Computed values

## atomic nitrogen adsorbed as a layer on Ir(100), cell cross-section 1.19 nm^2
harmonic free energies on RPBE//rev-vdW-DF2 results
remark: rough, and ignores reactions
equilibrium coverage at 200 °C and 10 Pa N2: 0.0 per nm²
equilibrium coverage at 300 °C and 10 Pa N2: 0.0 per nm²
equilibrium coverage at 400 °C and 10 Pa N2: 0.0 per nm²

## NH3 adsorbed on the η2-phase CuAl (001) surface, Al/Cu-terminated, in the b < c < a cell setting, cell cross-section 1.23 nm^2
harmonic free energies on r2SCAN+rVV10//rev-vdW-DF2 results
remark: not checked against measurements; rough, and ignores reactions
equilibrium coverage at 200 °C and 10 Pa NH3: 0.8 per nm²
equilibrium coverage at 300 °C and 10 Pa NH3: 0.0 per nm²
equilibrium coverage at 400 °C and 10 Pa NH3: 0.0 per nm²